First-principles data

r2SCAN+rVV10 run on Ca3Cu2Sn2P4 in P-3m1 finished: band center ε_3p − E_F of occupied P states = -3.64 eV
r2SCAN+U run on VWO4 in Pbcn finished: D(E_F) = 0.057 per eV per atom
DFT-r2SCAN run on NbMn2B4 in Immm finished: D(E_F) = 0.25 per eV per atom
DFT-r2SCAN run on Pd2ZnIn in Fm-3m finished: average QTAIM atomic volume of Pd = 17.8 Å^3, average QTAIM atomic volume of Zn = 12.3 Å^3, average QTAIM atomic volume of In = 15.2 Å^3
DFT-r2SCAN run on Sr3Pd16O32 in P-1 finished: total magnetic moment per atom = 0.1 Bohr magnetons per atom
r2SCAN + spin-orbit coupling run on C13H12O2S2 in P-1 finished: r2SCAN gap with SOC = 3.43 eV
r2SCAN+rVV10 run on CsPuBr2Cl6 in P-1 finished: effective density of states in the valence band at 300 K = 1.9e+20 cm⁻³, spacing between the uppermost valence band and the next one of like spin = 0.11 eV, energy separation between the spin-up and spin-down valence-band maxima = 0.06 eV
r2SCAN shifted to the HSE06 gap run on YOF in Pbca finished: long-wavelength index of refraction = 1.77, optical permittivity ε_opt = 3.14, index of refraction at 589 nm = 1.79, birefringence Δn at long wavelengths = 0.022, optical birefringence at 589 nm = 0.024, Abbe's number = 58 [measured: YOF (orthorhombic): refractive index = 1.76 (at 589 nm)]